[r2SCAN+rVV10+SOC] TaNb2MoS8 [Cm], neutral interstitial Ta, simulation box of 24 atoms (remark: doubtful: the cells may differ in a second way, such as a distortion that only some of them made, so their differences needn't come from the stated change): density of states within about 0.4 eV of the Fermi level = 0.393 states/eV per atom
[WC] Ba2Pt2Au2BiAsSb2 [Pm] (remark: doubtful: it includes the strain energy of another functional's geometry): energy of mixing from BaPtAuBiSb and BaPtAuAsSb in the P21/m structure = 12.36 meV/atom
[r2SCAN] CoRhF6 [R-3]: volume = 11.8 Å³/atom
[PBEsol] V2MnPd8, (100) surface slab, roughly 13 angstroms thick, using the ordered phase's crystallographic axes (remark: doubtful): net moment = 0.45 μB/atom
[r2SCAN] inverse Heusler Fe2CoSi [F-43m]: density of states within about 0.4 eV of the Fermi level = 0.530 states/eV per atom, spin polarisation near the Fermi level = -6.80 %, largest spin moment on one atom = 2.818 μB
[PBEsol] Ta2MoCo [P4/mmm]: density of states within about 0.2 eV of the Fermi level = 0.802 states/eV per atom, mean Fermi velocity = 3.416 10⁵ m/s, shear modulus (Hill average) = 78.90 GPa, Young's modulus (Hill average) = 213.6 GPa, elastic constant C11 = 396.0 GPa, elastic constant C12 = 184.8 GPa
[SCAN+rVV10] CaMg6VO8 [P4/mmm], neutral missing Mg atom (site 1 of 3), simulation box of 32 atoms: net spin moment of the cell = 4 μB, largest spin moment on one atom = 1.864 μB
[PBEsol] Y2PdGa (110) [P4/mmm], 4.9-Å-thick slab (remark: doubtful): density of states within about 0.2 eV of the Fermi level = 1.369 states/eV per atom
[vdW-DF2] Cd5S2Se3 [I-4m2], neutral missing Cd atom (next to 4 S), 30-atom supercell, referenced to the pure elements (remark: doubtful: it includes the strain energy of another functional's geometry): defect formation energy = 3.43 eV
[PBEsol] Sc2HfIr2 [P-3m1]: bulk modulus = 146 GPa
[r2SCAN] Ba2PdSn6 (10-10) [P-3m1], 5.9-Å-thick slab: density of states within about 0.2 eV of the Fermi level = 0.387 states/eV per atom
[PBEsol] InAl4N5 (100) [I-4], 3.5-Å-thick slab: electron affinity = 5.38 eV